[rev-vdW-DF2] CH adsorbed on the Ru(0001) surface precovered with 3.9 × 10^14 CO/cm², 1.02 nm² surface supercell: minimum bond length from adsorbed-species carbon to surface ruthenium = 2.00 Å, adsorbate C–H bond length = 1.11 Å